Computed values

Compound	Symmetry	Method	Result
tetragonal ZrRh₅As	P4/mmm, No. 123	DFT-r2SCAN	absorption of a small sphere in water (400 to 700 nm) 11 μm²/μm³; absorption of a small sphere in water (700 to 1350 nm) 5.1 μm²/μm³
monoclinic Li₂CdUSe₄	P2/m, No. 10	DFT-HSE06	calculated least direct gap 2.17 eV